bare MgO(100), ordered monolayer of the phosphonic acid C6H7O3P (R-PO(OH)2 → RPO3H* + H*, R = phenyl, H* on a surface anion), 4.55 molecules per nm², 2 per cell
functional: rev-vdW-DF2
remark: not checked against measurements; protons moved, so the layer isn't quite the equation's product; the molecules pull a cation off the surface, and may etch it
reaction energy per molecule relative to the uncoated surface and gas-phase molecules (negative = favorable): -2.87 eV
area-normalised energy of reaction between the uncoated substrate and the vapour (negative when exothermic): -13.1 eV/nm²

the reaction cyclo[CCCHCHCHCH]* → CCHCHCHCHC* on Si-terminated Mo5Si3(110)
functional: r2SCAN+rVV10//rev-vdW-DF2
remark: not checked against measurements
energy change of the surface reaction, each species adsorbed on its own: 0.55 eV

added oxygen atom in amorphous Pd₈₀Si₂₀, in one cell, at the highest saddle of the easiest endless path, with nearby atoms Pd 2.04, Pd 2.04, Pd 2.08, Pd 2.25 Å away
functional: DFT-r2SCAN
remark: a learned potential made the glass
Bader effective charge of O: -0.85 e
est. partial vol. of O: 11.4 Å3
maximum host-atom displacement (Pd atom): 0.79 Å

elementary step CH₃NCH₂* → CH₃NCH* + H* at the Al/Ru-terminated (110) surface of RuAl
functional: harmonic transition-state theory on optB88-vdW//rev-vdW-DF2
remark: the same calculation in rev-vdW-DF2 missed its lab check on barriers
log10 of the backward rate constant in site⁻¹ s⁻¹ at 300 °C and unit coverages: 7.3
log10 of the reaction probability per incident gas molecule at 300 °C: 0.0

H interstitial adjacent to the In-terminated InAs(001)/Al₂O₃ interface, 7.1 Å into the InAs from interface 1, the upper cation-terminated (001) face of InAs against Al2O3, bonded to 1 As at charge +1, bonded to 1 In at charge -1, Fermi level at the VBM of InAs, against H2 molecules
functional: HISS
remark: one site in one model; not checked against measurements
defect formation energy E_f for q = +1: 0.33 eV
defect formation energy E_f for q = 0: 1.90 eV

wurtzite AlN (P63mc), O on N's site next to Si on Al's site, charge +1, spin 1/2, about Cs symmetry, nucleus: N with 1 Si at 1.78 Å and 3 Al at 1.92 to 1.95 Å, 1.78 Å from the atom with the most spin, mean of 2 alike
functional: DFT-HSE06
remark: this charge is never the stable one
p-orbital spin population in the atom's PAW sphere: 0.033 electrons

bare Ru(0001), band of the antisymmetric C-H stretch of CH3 bonded to N (2 modes per cell) at the reacting site after the step NMe2* → NMe* + CH3* (earlier: NMe2 is adsorbed alone), 1.0 nm² cell
functional: r2SCAN+rVV10
remark: such values missed their lab check in r2SCAN+rVV10; the product may have lower forms
harmonic vibrational frequency (intensity-weighted average): 3062 cm^-1
anharmonic frequency (Morse estimate): 2929 cm^-1
harmonic freq. (deuterated, H → D): 2269 cm^-1

amorphous ternary oxide containing indium and zinc in a mole ratio of 2 to 1, O atom (bonded to 3 In and 2 Zn at 1.98 to 2.53 Å), defect-free, melt-quenched sample 6
functional: DFT-r2SCAN
remark: such values missed their lab check; a learned potential made the glass
¹⁷O NMR quadrupolar coupling parameter C_Q: -2.09 MHz
asymmetry parameter η of the electric field gradient tensor: 0.87

HfZrO4 (Pc), Mg on Hf's site next to Si on Hf's site, polar orthorhombic phase, Hf and Zr in alternate (001) planes, charge -1, spin 1/2, about C1 symmetry, nucleus: Zr with 7 O at 2.10 to 2.22 Å, 2.15 Å from the atom with the most spin
functional: r2SCAN on HSE06 geometries
remark: this charge is never the stable one; the isotropic part lacks core polarization; in a test radical the isotropic part was over 25% off the all-electron value
⁹¹Zr anisotropic hyperfine coupling constant b (A∥ = a + 2b): -0.51 MHz

GaAs(100)-(2 × 2) As-dimer surface, each dimer holding one H, etch step *AsH + HI(g) → I (on 2 Ga) + *AsH-H (HI splitting its H-I bond), cell area 1.28 nm²
functional: transition-state theory on RPBE//r2SCAN+rVV10
remark: not checked against measurements
log10 of the reaction rate per free site (s⁻¹) from the gas at 1 Torr and 25 °C: -9.9
log10 of the reaction rate per free site (s⁻¹) from the gas at 1 Torr and 250 °C: -4.5
log10 of the reaction rate per free site (s⁻¹) from the gas at 1 Torr and 600 °C: -1.5

pristine (110) facet of rutile-type TiO₂, surface O atom (bonded to 2 Ti, and to Al of the adsorbate; level with the adsorbate-free surface's top heavy atom; one of 2 alike) beside the adsorbed product of the step AlMe3 → AlMe2* + Me*, at a coverage of 0.87/nm²
functional: HSE06 ΔSCF on r2SCAN+rVV10 geometries
remark: its lab check passed, but had no case like this; the product may have lower forms
O 1s BE (vs. E_vac of the adsorbate-free surface, one-point calibration to experiment): 535.90 eV
O 1s binding energy shift relative to the substrate peak: -0.24 eV

otherwise bare GaP(110) surface, reaction C2H5* + H* → C2H6(g) (recombinative desorption) at two top atoms that face each other across a trough (Ga-C2H5 and P-H), simulation cell of area 1.25 nm²
functional: r2SCAN+rVV10
remark: its k-points omit Γ, so the gap may be too wide
ε_HOMO of the starting slab relative to the vacuum level: -5.53 eV
lowest unoccupied orbital energy of the unreacted slab on the vacuum scale: -3.79 eV
post-reaction HOMO level of the slab relative to E_vac (any gaseous by-product removed): -5.79 eV

gas-phase ligand exchange between RuCl₄ and Al(C₂H₅)₃ to form Ru(C₂H₅)Cl₃ and Al(C₂H₅)₂Cl
functional: CCSD(T)//ωB97X-D3(BJ)
remark: not checked against measurements; a ground state's spin is unsure
heat of reaction ΔH at 298 K: -169.2 kJ/mol

amorphous Si₃N₄ (NH₂: 4.3 nm⁻², NH: 4.3 nm⁻²), Si atom (in a molecule with no bond to the surface; bonded to N and 3 C) of intact adsorbed SiMe3(NMe2), at a coverage of 0.86/nm²
functional: r2SCAN ΔSCF on r2SCAN+rVV10 geometries
remark: its lab check passed, but had no case like this; one small patch, and a learned potential made the glass; the surface is metastable, as it has a lower form
Si 2p3/2 BE (vs. E_vac of the adsorbate-free surface, one-point calibration to experiment): 105.26 eV
Si 2p3/2 binding energy shift relative to the substrate peak: 0.02 eV
initial-state Si 2p3/2 chemical shift referenced to the substrate signal: -0.50 eV
final-state relaxation term in BE(Si 2p3/2) − BE(substrate Si 2p3/2): 0.52 eV

surface-hydroxylated bixbyite-structured Y₂O₃(111) bearing 3.1 bridge-bonded OH per nm², C atom (in C3H9Si; bonded to 3 H and Si; C-Si 1.87 Å; one of 2 alike) of reacted SiMe3Cl (split into C3H9Si (on O) and Cl (on Y)), at a coverage of 0.52/nm²
functional: r2SCAN on r2SCAN+rVV10 geometries
remark: other products may be lower
Bader atomic charge q(C) in the electronic ground state: -0.77 e
Bader charge on C in the core-hole state, including the charge of the hole: -1.41 e
adsorbate Bader electron gain in the core-hole state (overstates charge transfer): 0.10

TaN (P-6m2), Pt migration by the vacancy mechanism, on N's site, paired with a vacancy of N
functional: DFT-r2SCAN
QTAIM (Bader) net atomic charge of Pt at the saddle point: -1.11 e
magnetic moment of Pt at the transition state: 0 Bohr magnetons
saddle-point relaxation volume: 20.6 Å3
shortest Pt-N interatomic distance at the saddle point: 2.09 Å
shortest Pt-Ta interatomic distance at the saddle point: 2.34 Å

copper (#225), Co solute atom at the (111) surface, unreconstructed vicinal (332), close-packed B-type steps (triangular microfacet), terrace width 11.7 Å, one Co per 7.6 Å of step length, Co adatom at an hcp terrace site
functional: DFT-PBEsol
z − z(unrelaxed terrace): 1.72 Å
d_min(Co-Cu): 2.31 Å

F out-diffusion at the Al-terminated θ-CuAl₂(001) surface, most weakly bound atom of a 5.5 atoms/nm² F adlayer (4 per cell), the rest remaining adsorbed, from its most stable site at a depth of 2.15–5 Å to its most stable subsurface site within 2.15 Å of the surface
functional: BEEF-vdW on rescaled rev-vdW-DF2 geometries
remark: not checked against measurements; not the effective barrier, as the route passes a lower minimum that would trap the atom
saddle-point energy relative to the initial site, ZPE not included: 1.25 eV

trimolybdenum silicide (#223), Fe dopant on a Mo site (FeMo)
functional: DFT-r2SCAN
net Bader charge of iron: 0.21 e
magnetic moment on the Fe atom: 2.53 Bohr magnetons
relaxation volume: -2.7 Å3
d_min(Fe-Mo): 2.43 Å
d_min(Fe-Si): 2.68 Å

AlCp adsorbed on Al-terminated NiAl(100)
functional: r2SCAN+rVV10//rev-vdW-DF2
remark: the same calculation in rev-vdW-DF2 missed its lab check; an adsorbate's ring lies on the surface, and has nearly left its metal
formation energy (against AlCp(g)): -2.79 eV
formation energy w.r.t. Al(s) + CH₄(g) + H₂(g): 4.96 eV

ClF₃ adsorbed on hydroxylated bixbyite In₂O₃(111) with 3.4 × 10¹⁴ bridging OH per cm², adsorbed without dissociation, 0.56/nm²
functional: ωB97M-V//r2SCAN+rVV10
remark: not checked against measurements; partly dissociated, with a bond stretched by over 18%; at best metastable, as a reacted form is lower in r2SCAN+rVV10
E_ads (negative for stable adsorption): -1.56 eV

reconstructed (101) surface of α-cristobalite SiO₂ with NH₂, with 4.9 HF per nm² adsorbed, reaction HF(g) → HF(surface, split or whole), cell area 1.63 nm²
functional: r2SCAN+rVV10
remark: not checked against measurements; the surface is metastable, as it has a lower form
avg. reaction energy, zero to current coverage: -1.25 eV
avg. reaction energy, initial coverage 3.7 nm⁻², final coverage as stated: -1.31 eV

hydroxylated (1̄11) surface of monoclinic ZrO₂ with 4.5 bridging OH groups per nm², surface O atom (bonded to Zr, and to Zr of the adsorbate; accepting an H bond from O; 0.3 Å above the adsorbate-free surface's top heavy atom) beside the adsorbed product of the step O-Zr(C5H5)(NMe2)2* → O-Zr(C5H5)(NMeCH2)* + HNMe2 (earlier: ZrCp(NMe2)3 binds at O-H and loses NMe2 as HNMe2), at a coverage of 0.75/nm²
functional: PBEsol ΔSCF on r2SCAN+rVV10 geometries
remark: its lab check passed, but had no case like this; the product may have lower forms
O 1s BE (vs. E_vac of the adsorbate-free surface, one-point calibration to experiment): 534.18 eV
O 1s binding energy shift relative to the substrate peak: -0.65 eV

GeS₂ glass, reaction Ge-S + NH3 → Ge-NH2 + H-S of one molecule with one Ge-S bond, one scissile bond of 2.15 Å selected for a low-lying transition state, with 3 S around the target Ge and 2 Ge around the leaving S, whose other bond is at 105° to it
functional: r2SCAN on r2SCAN+rVV10 geometries
remark: not checked against measurements; a learned potential made the glass
initial-state energy (molecule next to the bond) referenced to the free gas and the bare glass: -1.74 eV